Computed values

Within r2SCAN meta-GGA, a Si vacancy with added 2 H near the interface of SiO2 on the polar faces of 4H-SiC (interface 1 (SiO2 on the silicon face, (0001), of 4H-SiC), 0.7 Å into the 4H-SiC) (remark: one site in one model; not checked against measurements) is found to have a binding energy (positive if bound) relative to 2 separate atoms of interstitial H 7.0 Å into the 4H-SiC (Fermi level at the CBM of 4H-SiC) of 5.96 eV.